DFT results

Formula, Case, Theory, Remark, Surface stress along the cell's 5.11 Å edge (positive if tensile) [N/m], Surface stress perpendicular to the cell's 5.11 Å edge (positive if tensile) [N/m], Magnitude of the shear surface stress along the cell's 5.11 Å edge [N/m]
free-standing (011) slab of monoclinic (P21/c) Hf0.5Zr0.5O2 with 6 cation layers, "Hf/Zr/Hf/Zr plane sequence, bare faces", r²SCAN+rVV10, not checked against measurements, -1.62, 1.97, 0.27